formula	space group	system	functional	remark	result
C10H6Br2AuI4N2	P-1	-	DFT (LDA)	doubtful: the average over energy may be far from the value at the Fermi level itself, and can even change the other way	density of states within about 0.4 eV of the Fermi energy 0.112 states/eV per atom
TiWRu3Co2Ni	I212121	at 2 GPa	DFT (r2SCAN)	-	density of states within about 0.4 eV of the Fermi energy 0.917 states/eV per atom
SrCr4Se8	R-3m	ferromagnetic order	DFT (r2SCAN)	-	density of states within about 0.4 eV of the Fermi energy 0.398 states/eV per atom; electron spin polarization in an energy window around E_F 65.63 %; maximum local spin moment 3.041 Bohr magnetons
La2Ag3Al	Fmmm	-	MS-PBEl	-	density of states within about 0.4 eV of the Fermi energy 0.772 states/eV per atom
Fe6Pt3PdNi2	P4/mmm	-	DFT-PBEsol	-	density of states within about 0.4 eV of the Fermi energy 0.808 states/eV per atom; electron spin polarization in an energy window around E_F -44.16 %; Hill shear modulus 108.8 GPa; isotropic Young's modulus in the Voigt–Reuss–Hill (VRH) scheme 280.3 GPa; elastic stiffness constant C11 426.0 GPa; elastic stiffness constant C12 81.81 GPa
NiPtSi4	P21212	lattice parameters set to NiPtGe4 values	DFT (r2SCAN)	-	density of states within about 0.4 eV of the Fermi energy 0.377 states/eV per atom
Ta2Nb4As3Bi3	Cm	(100) in-plane biaxial strain of +3%, no out-of-plane cell relaxation	DFT (r2SCAN)	-	density of states within about 0.4 eV of the Fermi energy 0.459 states/eV per atom; elastic strain energy 35.95 meV/atom; mean biaxial stress (tension positive) 8.930 GPa
ordered PtSe1.8Te0.2	Cm	-	GAM	-	density of states within about 0.4 eV of the Fermi energy 0.293 states/eV per atom